| Formula | Space group | Case | Functional | Remark | Result |
|---|---|---|---|---|---|
| single Mg atom on suspended single-layer 1T-TiS2 with one V_S in the top face | - | binding site reached from above the sheet | r2SCAN+rVV10 | - | QTAIM charge of Mg 1.29 e; Hirshfeld spin moment of Mg 0.18 μ_B; M_tot 1.98 μ_B; closest Mg–S distance 2.43 Å; closest Mg–Ti distance 2.99 Å |
| aluminum nitride (AlN) | P6_3mc | Mg_Al at the (0001) I1 stacking fault, q = -1 | r2SCAN | - | QTAIM charge of Mg in the site adjacent to the fault plane 1.69 e; d_min(Mg–X) at the site nearest the fault plane, X = any neighboring atom 2.023 Å; net atomic charge of Mg from Bader analysis, far from the fault 1.69 e; shortest interatomic distance to Mg at a site far from the fault 2.021 Å |
| an extra Mg atom in amorphous In2O3 | - | charge +2, mean over cells | r2SCAN | a learned potential made the glass | q_Bader(Mg) at the starting point of migration 1.74 e; total spin magnetic moment at the initial NEB endpoint 0 μ_B; distance from Mg to its nearest atom at the start of migration 1.96 Å; lattice strain energy of the amorphous network before the migration jump 3.37 eV |
| IGZO (InGaZnO4) | P2/m | pair made of a Sn-on-Ga substitution and a Mg-on-Zn substitution (Sn(Ga)–Mg(Zn)), Ga and Zn ordered in rows, charge +1, atom: Mg with 5 O at 1.94 to 2.22 Å, part of the defect | r2SCAN | - | ground-state Bader charge of Mg 1.67 e |
| magnesium oxide (MgO) | - | H interstitial defect (H(i)), charge -1, atom: Mg with 6 O at 1.97 to 2.13 Å, 3.5 Å from the defect | r2SCAN | - | ground-state Bader charge of Mg 1.66 e; change in Mg Bader charge relative to the perfect crystal -0.01 e |
| gallium nitride (GaN) | F-43m | Ga-site Mg at the (111) ISF, q = -1 | r2SCAN | - | QTAIM charge of Mg in the site adjacent to the fault plane 1.70 e; d_min(Mg–X) at the site nearest the fault plane, X = any neighboring atom 2.033 Å; net atomic charge of Mg from Bader analysis, far from the fault 1.69 e; shortest interatomic distance to Mg at a site far from the fault 2.031 Å |
| one Mg atom on free-standing pristine monolayer GaSe | - | where it lands | r2SCAN+rVV10 | - | QTAIM charge of Mg 0.21 e; Hirshfeld spin moment of Mg 0.00 μ_B; M_tot 0 μ_B; closest Mg–Se distance 3.58 Å |
| extra magnesium atom in phosphosilicate glass with a 1:8 P-to-Si ratio | - | total charge 0, sample mean over the set of cells | r2SCAN | the glass is a bond-switching model | Bader charge of Mg at the highest-energy point of the migration path 1.79 e; net spin moment at the migration saddle point 0 μ_B; d_min(Mg–X), X = any atom, migration saddle point 1.92 Å; saddle-point strain energy of the amorphous network during migration 9.11 eV |
| scandium trialuminide (Al3Sc) | Pm-3m | Mg substituting for Al at the (111) antiphase boundary, fault vector 1/2[1-10] | r2SCAN (VASP) | - | QTAIM charge of Mg in the site adjacent to the fault plane 1.4 e; d_min(Mg–Al) at the site closest to the fault plane 2.852 Å; off-center displacement of Mg at the site closest to the fault plane 0.02 Å; net atomic charge of Mg from Bader analysis, far from the fault 1.4 e; minimum Mg–Al distance far from the fault plane 2.902 Å; Mg off-site displacement (far from the fault plane) 0.00 Å |
| one magnesium atom on free-standing graphene with a double vacancy whose 4 edge atoms are replaced by oxygen | - | at the site where it adsorbs | r2SCAN+rVV10 | - | QTAIM charge of Mg 1.05 e; closest Mg–O distance 2.16 Å |
| amorphous SiO2 (densified) containing one interstitial Mg atom | - | for q = 0, averaged over cells with only the lowest-energy site of each counted | r2SCAN | the glass is a bond-switching model | QTAIM charge of Mg 1.70 e; M_tot 0 μ_B |
| cadmium telluride (CdTe) | F-43m | Cd-site Mg at the (111) ISF, q = 0 | r2SCAN | - | QTAIM charge of Mg in the site adjacent to the fault plane 1.60 e; d_min(Mg–X) at the site nearest the fault plane, X = any neighboring atom 2.804 Å; net atomic charge of Mg from Bader analysis, far from the fault 1.60 e; shortest interatomic distance to Mg at a site far from the fault 2.802 Å; relaxation volume at a bulk-like site far from the fault plane -3.0 Å³ |
| added Mg atom in a-TiN | - | relaxed from the largest voids, site-averaged | r2SCAN | a learned potential made the glass | q_Bader(Mg) at the lowest-barrier saddle point 1.64 e; Bader volume of Mg at the saddle point of the lowest-barrier hop 5.3 Å³; magnetic moment of Mg at the saddle point of the lowest-barrier hop 0.0 μ_B; nearest-neighbor distance of Mg at the saddle point of the lowest-barrier hop 2.04 Å |
| an extra Mg atom in amorphous SiO2 of ordinary density, built by bond switching | - | charge +1, mean over cells' lowest sites | r2SCAN | the glass is a bond-switching model | QTAIM charge of Mg 1.14 e; M_tot 1 μ_B |
| HZO (HfZrO4) | Pc | pair made of a H interstitial defect and a Mg-on-Hf substitution (H(i)–Mg(Hf)), polar orthorhombic phase, Hf and Zr in alternate (001) planes, charge -1, atom: Mg with 7 O at 2.06 to 2.43 Å, part of the defect | r2SCAN | - | ground-state Bader charge of Mg 1.71 e |
| single Mg atom on suspended single-layer 1T-HfS2 with one V_S in the top face | - | initial adsorption site, atom arriving from below | r2SCAN+rVV10 | - | QTAIM charge of Mg 1.68 e; Hirshfeld spin moment of Mg 0.01 μ_B; M_tot 2 μ_B; closest Mg–S distance 2.34 Å |